DFT results

YZrB4 (space group P6/mmm) (1 + 1 superlattice) was studied in TM, where its calculated E_gap equals 0.00 eV.

MnAlF5 (space group Immm) (+2.4% biaxial strain in the (100) plane, other dimensions held) was studied in r2SCAN+rVV10, where its calculated E_gap equals 3.84 eV.

Within hybrid DFT (HSE06), Na2Ag2SeTe (space group P-6m2) is found to have a calculated E_gap of 0.51 eV.

triclinic CaCd2Al2Se6 (space group P1) (lattice fixed to that of CaMg2Al2Se6) was studied in DD-r2SCANH, where its calculated E_gap equals 3.28 eV.